Calculated properties

HSE06 predicts that CsScMnI6 in P312 has a calculated band gap of 3.20 eV.
r²SCAN+SOC predicts that CdAl2O4 in Imma has a volume of 10.6 Å³/atom.
LDA predicts that BaNbAs2 in P6_3/mmc has a density of states within about 0.2 eV of the Fermi level of 0.660 states/eV per atom.
GW (G₀W₀@HSE06) predicts that PdSeBr in C2/m has a calculated band gap of 2.06 eV.
r2SCAN predicts that Na2US3 in C2/m has a largest spin moment on one atom of 1.938 μB.
PBEsol predicts that RbLiCuSe2 in I-4m2 has a formation energy of -0.80 eV/atom.
PBEsol gives La2Ni2O7 in Fd-3m a lowest optical phonon at the zone centre (negative if imaginary) of -35.10 cm⁻¹.
r2SCAN gives Cr4Mg in I4/m (keeping the Cr4Al lattice) a density of states within about 0.2 eV of the Fermi level of 0.761 states/eV per atom, a shear modulus (Hill average) of 59.14 GPa, a Young's modulus (Hill average) of 163.6 GPa, an elastic constant C11 of 299.4 GPa, an elastic constant C12 of 225.2 GPa and an elastic constant C13 of 162.7 GPa.